{"compound": "SiO2 on 4H-SiC(11-20)", "system": "O atom (bonded to 1 H at 0.97 Å and 2 Si at 1.79 to 1.80 Å; bonded to the added H; 0.5 Å into the amorphous SiO2 from the interface) at N on C's site with added H (charge +2; 0.5 Å into the 4H-SiC from the interface) in a stack", "method": "r²SCAN ΔSCF on HSE06 geometries", "remark": "atoms' shifts narrowly missed their lab check; one small model of the interface", "ΔBE (O 1s, same atom, with defect minus without) [eV]": 4.37}
{"compound": "HfO2/SiO2/strained-Si0.75Ge0.25(001) stack (Si in-plane lattice parameter)", "system": "O atom (bonded to 2 Si at 1.61 to 1.63 Å with an angle of 149°; 2.2 Å from the defect's centre; at the Si0.75Ge0.25/SiO2 interface at the channel's lower face) at a Si dangling bond (backed by two Ge and one O) with added Br (charge 0; 0.6 Å into the amorphous SiO2 from the Si0.75Ge0.25/SiO2 interface at the channel's lower face) in a stack", "method": "HSE06 ΔSCF", "remark": "atoms' shifts narrowly missed their lab check; one small model of the interface; the alloy is an ordered stand-in", "O 1s XPS chemical shift from the mean line inside the amorphous SiO2 on the top face of the channel in the defect-free stack [eV]": -1.13}
{"compound": "ion-pair process e⁻ + Cr(CO)4(NH3) → [Cr(CO)4]⁻ + [NH3]⁺ + e⁻ (gas phase)", "method": "B2GP-PLYP-D3(BJ)//ωB97X-D3(BJ)", "remark": "not checked against measurements; spin-contaminated", "0 K thermochemical threshold energy [eV]": 9.90}
{"compound": "amorphous indium gallium oxide with an atomic In:Ga ratio of 1:1", "system": "O atom (of a hydroxyl; neighbours Ga at 1.92 Å (which has 4 O), Ga at 1.98 Å (4 O); H at 0.977 Å; 0.98 Å from the defect) at interstitial H (charge +1; as a hydroxyl; nearest metals Ga at 2.4 Å, Ga at 2.5 Å, Ga at 2.5 Å, Ga at 2.6 Å and In at 3.2 Å), broadened by 1 eV, energy scale aligned to the experimental peak of ZnO", "method": "r²SCAN with half a core hole", "remark": "not checked against measurements; a learned potential made the glass", "σ_abs at the only O K-edge peak [Mb]": 1.79}